DFT results

At the r2SCAN level, the (001) surface of Zr9S2 (P21/c) shows a surface energy of 1.4 J m⁻².

At the PBEsol, with HSE06's band energies level, TiO2 (titanium dioxide) (Pmmn) (carriers: both) shows an electron mobility along the highest-mobility axis (full matrix elements) of 37 cm² V⁻¹ s⁻¹, an electron weighted mobility μw (mobility × DOS mass^(3/2)) of 180 cm² V⁻¹ s⁻¹, an electron momentum relaxation time of 17 fs, an absolute value of the Seebeck coefficient S at n = 10¹⁸ cm⁻³ (n-type, same model) of 630 μV K⁻¹, an acoustic phonon contribution to electron resistivity (to the nearest 5%) of 5 % and a DOS effective mass m*d of electrons with HSE06 band energies of 5.02 m_0.

According to r2SCAN, Ta2WTc (Fm-3m) has a square root of the Fermi-surface average of v_F² of 7.55 10⁵ m/s.

According to r2SCAN+rVV10, In4O11N2 (C2/c) has a volume per atom of 14 A^3/atom.